Calculated properties

r2SCAN meta-GGA predicts that triclinic ordered ZnGe0.5Si0.5As2 [P1, no. 1] has an enthalpy of formation of -0.20 eV atom⁻¹.